{"formula": "MgPt3Ga3(10-11) surface", "sg": "R-3", "case": "11.0 Å slab", "xc": "r²SCAN", "E_vac − EF [eV]": 4.56}
{"formula": "LaCoPdSb2", "sg": "Cmme", "case": "Fe(Co), sublattice concentration 1/6", "xc": "PET-OMat-S (machine-learned potential)", "energy of substitution [eV]": 0.58}
{"formula": "Y5PtAu4(101) surface", "sg": "P4/mmm", "case": "13.9 Å slab", "xc": "HSE12s", "computed band-gap energy [eV]": 0.00}
{"formula": "Ba2AuSe", "sg": "Cmcm", "xc": "GGA-PBEsol", "average volume per atom [Å^3/atom]": 34.0}
{"formula": "Fe4CoAl2(0001) surface", "sg": "R-3m", "case": "11.5 Å slab", "xc": "SevenNet-0 (machine-learned potential)", "γ_surf [J/m²]": 2.69}
{"formula": "AuBi2Sb(10-10) surface", "sg": "R-3m", "case": "5.0 Å slab", "xc": "EV93", "DOS near EF (about ±0.2 eV) [states/eV per atom]": 0.251}
{"formula": "CaNiSi3", "sg": "I4mm", "case": "neutral Ni(Ca), 25-atom host supercell", "xc": "r²SCAN", "DOS near EF (about ±0.4 eV) [states/eV per atom]": 0.320}
{"formula": "CaNi2SiAs", "sg": "I4mm", "xc": "r2SCAN+rVV10", "DOS near EF (about ±0.2 eV) [states/eV per atom]": 0.604}
{"formula": "wurtzite-stannite copper zinc tin sulfide", "xc": "evGW0@r2SCAN", "remark": "doubtful", "computed maximum gap around the Fermi energy [eV]": 0.495}
{"formula": "Zr4CoPd", "sg": "P4/mcc", "xc": "GGA-PBEsol", "DOS near EF (about ±0.4 eV) [states/eV per atom]": 1.131, "G_Hill [GPa]": 24.36, "Hill Young's modulus EH [GPa]": 68.84, "elastic stiffness c11 [GPa]": 179.5, "elastic stiffness c12 [GPa]": 138.8, "elastic stiffness c13 [GPa]": 92.04}
{"formula": "BaIrGe(100) surface", "sg": "P4/nmm", "case": "6.3 Å slab", "xc": "r2SCAN+SOC", "DOS near EF (about ±0.2 eV) [states/eV per atom]": 0.465}
{"formula": "W2TiSi2C5", "sg": "P3m1", "xc": "HSE", "DOS near EF (about ±0.4 eV) [states/eV per atom]": 0.316}
{"formula": "germanium diarsenide (GeAs2)", "sg": "Pbam", "case": "2D form, layer number N = 1", "xc": "HSE06+D3(BJ)", "ionisation energy [eV]": 5.55}
{"formula": "A15 V3Co", "case": "Ru(V), sublattice concentration 1/24", "xc": "SG4", "remark": "doubtful: it includes the strain energy of another functional's geometry", "energy of substitution [eV]": -0.02}
{"formula": "L12 titanium trialuminide", "sg": "Pm-3m", "case": "Pb(Ti), 25% Pb doping", "xc": "WC", "DOS near EF (about ±0.4 eV) [states/eV per atom]": 0.502}
{"formula": "Cu5In", "sg": "P-62m", "case": "Cd(In), sublattice concentration 1/6", "xc": "HSE", "DOS near EF (about ±0.4 eV) [states/eV per atom]": 0.214}